* LiFeGeO4 in Imma, no. 74: HSE06 hybrid DFT energy of formation -1.85 eV per atom
* Ca3CoMnO6 in R-3c: r2SCAN meta-GGA energy of formation -2.61 eV per atom
* (NO2)2(S3O10) in Cc: r2SCAN+rVV10 energy of formation -0.86 eV per atom
* MgRh7 in Fm-3m: r2SCAN meta-GGA energy of formation -0.15 eV per atom
* HfNiAl in P-62m, no. 189: r2SCAN meta-GGA energy of formation -0.68 eV per atom
* In5Bi2 in C2/m: r2SCAN+rVV10 energy of formation 0.04 eV per atom
* Ca3PdSb2 in Pnma, no. 62: r2SCAN+rVV10 energy of formation -1.13 eV per atom
* La5InTe4 in I4/m: r2SCAN+rVV10 energy of formation -1.61 eV per atom
* Hf4Bi3Te in P-6m2, no. 187: r2SCAN+rVV10 energy of formation -0.27 eV per atom
* SrCaO2 in Pnma, no. 62: r2SCAN meta-GGA energy of formation -2.98 eV per atom
* Sc2SbI2 in R-3m, no. 166: r2SCAN+rVV10 energy of formation -1.29 eV per atom
* Zr2TiO6 in Pbcn, no. 60: r2SCAN meta-GGA energy of formation -3.59 eV per atom
* MgNi2Ga in Fm-3m, no spin: r2SCAN meta-GGA energy of formation -0.30 eV per atom
* Mg8Sn in Cmcm: r2SCAN meta-GGA energy of formation -0.04 eV per atom
* Mg4TiN4 in P-1, no. 2: r2SCAN meta-GGA energy of formation -1.17 eV per atom
* Ta3B4 in Immm, no. 71: r2SCAN meta-GGA energy of formation -0.83 eV per atom